CaPdAs2 (Cmcm); r2SCAN; nearest neighbours (As–As): 2.45 Å; nearest neighbours (Pd–As): 2.51 Å; nearest neighbours (Ca–As): 2.97 Å